Computed values

According to rev-vdW-DF2, interstitial carbon within the layer of free-standing single-layer 1T-HfS2 (remark: a further charge may be stable) has a favored charge state with the Fermi energy at the gap centre of 0.00 e. According to rev-vdW-DF2, substitutional S on the Te site in freestanding 2H-MoTe2 monolayer has a favored charge state with the Fermi energy at the gap centre of 0.00 e. According to HSE06, Cl on Sb's site in free-standing monolayer antimonene (buckled honeycomb) has a favored charge state with the Fermi energy at the gap centre of 0.00 e, an upper end of the range of stable charges of 0.00 e and a most negative thermodynamically stable charge of -1 e. According to dielectric-dependent range-separated hybrid r²SCAN, Os_Pt in free-standing monolayer 1T-PtSe2 has a favored charge state with the Fermi energy at the gap centre of 0.00 e, an upper end of the range of stable charges of 1 e and a most negative thermodynamically stable charge of -1 e. According to rev-vdW-DF2, Cl_O defect in a free-standing BiOCl monolayer has a favored charge state with the Fermi energy at the gap centre of 1 e. At the dielectric-dependent range-separated hybrid r²SCAN level, a single hydrogen atom adsorbed on a suspended GaSe monolayer shows a favored charge state with the Fermi energy at the gap centre of 1 e, an upper end of the range of stable charges of 1 e and a most negative thermodynamically stable charge of -1 e. At the HSE06 level, Si on an outer site of N in free-standing monolayer MoSi2N4 shows a favored charge state with the Fermi energy at the gap centre of -1 e, an upper end of the range of stable charges of 0.00 e and a most negative thermodynamically stable charge of -1 e. At the rev-vdW-DF2 level, substitutional Pd on the Se site in freestanding 2H-WSe2 monolayer shows a favored charge state with the Fermi energy at the gap centre of 0.00 e. At the dielectric-dependent range-separated hybrid r²SCAN level, an adatom of O on free-standing monolayer GaTe shows a favored charge state with the Fermi energy at the gap centre of 0.00 e and a unique stable charge state of 0.00 e. At the r²SCAN+rVV10 level, a free-standing 2H-MoSe2 monolayer containing N_Se next to V_Se in the opposite Se sublayer shows a favored charge state with the Fermi energy at the gap centre of 0.00 e. According to rev-vdW-DF2, lithium adatom on a free-standing trigonal-prismatic (2H) MoS2 monolayer has a favored charge state with the Fermi energy at the gap centre of 1 e. At the HSE06 level, substitutional Cl on the S site of freestanding single-layer Janus WSSe (2H phase) shows a favored charge state with the Fermi energy at the gap centre of 1 e, an upper end of the range of stable charges of 1 e and a most negative thermodynamically stable charge of 0.00 e. According to HSE06, Al on Sn's site in free-standing monolayer 1T-SnS2 has a favored charge state with the Fermi energy at the gap centre of -1 e, an upper end of the range of stable charges of 1 e and a most negative thermodynamically stable charge of -1 e. According to HSE06, P on In's site in free-standing monolayer InSe has a favored charge state with the Fermi energy at the gap centre of 0.00 e, an upper end of the range of stable charges of 2 e and a most negative thermodynamically stable charge of 0.00 e. At the HSE06 level, In_Ga defect in a free-standing GaS monolayer shows a favored charge state with the Fermi energy at the gap centre of 0.00 e and a unique stable charge state of 0.00 e. At the rev-vdW-DF2 level, a single fluorine atom adsorbed on a suspended SnO monolayer shows a favored charge state with the Fermi energy at the gap centre of -1 e. At the r²SCAN+rVV10 level, a single In atom adsorbed on a suspended h-BN monolayer (remark: a further charge may be stable) shows a favored charge state with the Fermi energy at the gap centre of 0.00 e. At the HSE06 level, Hf_W–H_ad defect pair in a free-standing trigonal-prismatic (2H) WS2 monolayer shows a favored charge state with the Fermi energy at the gap centre of -1 e, an upper end of the range of stable charges of 0.00 e and a most negative thermodynamically stable charge of -1 e. According to r²SCAN+rVV10, Bi adsorbed on free-standing monolayer 1T-ZrSe2 has a favored charge state with the Fermi energy at the gap centre of 1 e. According to dielectric-dependent range-separated hybrid r²SCAN, Ti adsorbed on free-standing monolayer 1T-SnSe2 has a favored charge state with the Fermi energy at the gap centre of 1 e, an upper end of the range of stable charges of 2 e and a most negative thermodynamically stable charge of 0.00 e. At the r²SCAN+rVV10 level, interstitial platinum within the layer of free-standing single-layer 1T-PtS2 (remark: a further charge may be stable) shows a favored charge state with the Fermi energy at the gap centre of 0.00 e. According to r²SCAN+rVV10, P_Se in a puckered SnSe single layer without substrate has a favored charge state with the Fermi energy at the gap centre of -1 e.